DFT results

formula	symmetry	functional	remark	result
NbRu2NiAl2	Amm2	LDA	-	density of states within about 0.2 eV of the Fermi level 0.632 states/eV per atom
orthorhombic Hf3Ti9Ga4N2	Fmmm, no. 69	rMS-RPBEl	doubtful: it includes the strain energy of another functional's geometry	formation energy -0.63 eV per atom